{"formula": "clean Cu(111)", "case": "surface Cu atom (bonded to 9 Cu, and to C of the adsorbate; 0.4 Å above the adsorbate-free surface's top heavy atom) beside intact adsorbed 1,3-dimethylimidazol-2-ylidene, coverage 1.14 per nm²", "xc": "PBEsol ΔSCF on r²SCAN+rVV10 geometries", "remark": "its lab check passed, but had no case like this", "core-level Cu 2p3/2 binding energy (from the Fermi level, calibrated to one measured line) [eV]": 932.82, "core-level Cu 2p3/2 binding-energy shift (relative to the substrate's own line) [eV]": 0.01}